[DFT (PBEsol)] SrPbO3 [R-3c]: lowest optical phonon at the zone centre (negative if imaginary) = -94.32 cm⁻¹
[MACE-MPA-0 (machine-learned potential)] SrPtGa6 [P4/mmm]: lowest optical phonon at the zone centre (negative if imaginary) = 49.37 cm⁻¹
[DFT (PBEsol)] La3NbO7 [Pnma], -2.4% biaxial strain in the (100) plane: lowest optical phonon at the zone centre (negative if imaginary) = 47.64 cm⁻¹, mean electronic relative permittivity = 5.123, long-wavelength refractive index (mean over directions) = 2.263
[DFT (LDA)] CO2 [P42/mnm], at 4 GPa: lowest optical phonon at the zone centre (negative if imaginary) = 159.5 cm⁻¹
[vdW-DF] Li3WO3H3 [R3]: lowest optical phonon at the zone centre (negative if imaginary) = 161.0 cm⁻¹
[HSE03] TiAgGe2 [P4/nmm]: lowest optical phonon at the zone centre (negative if imaginary) = 48.71 cm⁻¹
[MACE-MPA-0+D3(BJ) (machine-learned potential)] InAl3Te4 [P63mc]: lowest optical phonon at the zone centre (negative if imaginary) = 11.63 cm⁻¹
[DFT (r2SCAN)] Na4IrS4 [C2/m] (remark: not the ground state): lowest optical phonon at the zone centre (negative if imaginary) = 71.64 cm⁻¹
[EAM (force field)] CoPd2 [Pnma]: lowest optical phonon at the zone centre (negative if imaginary) = 63.05 cm⁻¹
[SevenNet-l3i5 (machine-learned potential)] ZrTiCrC [P-6m2] (remark: doubtful: it relaxed to a cell whose proportions differ from the given one's by over 8%): lowest optical phonon at the zone centre (negative if imaginary) = 54.06 cm⁻¹
[PET-OMat-S+D3(BJ) (machine-learned potential)] C2H6N10O2 [P-1], at 4 GPa: lowest optical phonon at the zone centre (negative if imaginary) = 97.71 cm⁻¹
[hybrid DFT (HSE06)] SrGaSiH [P3m1], -2.4% biaxial strain in the (10-10) plane: lowest optical phonon at the zone centre (negative if imaginary) = 133.9 cm⁻¹
[PET-OMat-S (machine-learned potential)] Ru4AgPt3Al8 [I4/mmm]: lowest optical phonon at the zone centre (negative if imaginary) = 90.25 cm⁻¹
[PET-OMat-S (machine-learned potential)] Ba2InSbP [P21/m]: lowest optical phonon at the zone centre (negative if imaginary) = 25.21 cm⁻¹
[PET-OMat-S (machine-learned potential)] VTiTaO6 [P42nm]: lowest optical phonon at the zone centre (negative if imaginary) = 12.51 cm⁻¹
[DFT (PBEsol)] Tl2O, nanosheet: lowest optical phonon at the zone centre (negative if imaginary) = 43.65 cm⁻¹